DFT-HSE06 gives LiMoOsIn [F-43m] a frequency of the lowest Γ-point optical mode (negative values denote imaginary frequencies) of 142.4 1/cm.

HISS gives Y2RuCo3 [R-3m] a frequency of the lowest Γ-point optical mode (negative values denote imaginary frequencies) of 108.1 1/cm.

DFT-HSE06 gives AgAlO2 [I-42d] a frequency of the lowest Γ-point optical mode (negative values denote imaginary frequencies) of 62.72 1/cm.

WC predicts that K2SiCl6 [Fm-3m] has a frequency of the lowest Γ-point optical mode (negative values denote imaginary frequencies) of 20.52 1/cm.

DFT-HSE06 gives Zr6GaSi [Pm-3] a frequency of the lowest Γ-point optical mode (negative values denote imaginary frequencies) of 96.19 1/cm.

PET-OMAD-S (machine-learned potential) predicts that Ti2SiGe [P2/m] has a frequency of the lowest Γ-point optical mode (negative values denote imaginary frequencies) of 126.6 1/cm.

DFT-HSE06 gives Sr6Se3TeS2 [C2/m] a frequency of the lowest Γ-point optical mode (negative values denote imaginary frequencies) of 60.25 1/cm.

DFT-PBEsol gives Mg3PBr3 [Pm] (keeping the Mg3PCl3 lattice) a frequency of the lowest Γ-point optical mode (negative values denote imaginary frequencies) of 37.43 1/cm, a relative permittivity ε_r (electronic contribution, averaged over directions) of 4.070 and a direction-averaged n(0) of 2.018.